Simulation summary

| compound | system | method | remark | average O-Sn back-bond ICOHP before surface modification (bonds that stay intact, surface O that receives 1 added H) [eV] | average O-Sn back-bond ICOHP after surface modification (unbroken bonds, surface O with 1 added H) [eV] |
|---|---|---|---|---|---|
| bare rutile SnO₂(110) after adsorption of 3.1 H per nm² | 1.29 nm² supercell | r2SCAN+rVV10 | a rebuilt layer, which a real surface needn't reach; electrons probably enter the slab's conduction band, so it's sensitive to the cell and method; from a provisional projection; sensitive to the slab's thickness | -5.63 | -3.86 |